Computed values

Task: estimate the HSE06-D3(BJ)//r²SCAN+rVV10 result for the etch reaction AlF3(s) + pyridine(g) → AlF3(py)(g) (py = pyridine) of bulk crystalline AlF3 (R-3c) (remark: only r2SCAN+rVV10 has a lab check's verdict).
Answer: overall reaction energy, normalised to the number of atoms removed 1.20 eV

Task: estimate the ωB97M-V//r²SCAN+rVV10 result for the reaction Hf* + 4 F* + 2 NH3(g) → Hf vacancy + HfF4(NH3)2(g) at a top Hf atom (originally bonded to 6 F) on HfF4(100) (1.52 nm² supercell) (remark: not checked against measurements).
Answer: overall reaction energy, normalised to the number of atoms removed 1.66 eV